* Hf5TiN5 in C2/m, (001) surface: RPA, on RPBE's structures RPA adsorption energy of CO -2.41 eV
* HfZr2Sb in I-4, (110) surface: RPA, on RPBE's structures RPA adsorption energy of CO -2.41 eV
* Nb6Zn7 in R-3m, (0001)-oriented surface: RPA, on RPBE's structures RPA adsorption energy of CO -2.00 eV
* Pt3CuAl in Cmmm, (1 0 0)-oriented surface, sites: 2: RPA, on RPBE's structures RPA adsorption energy of CO -1.40 eV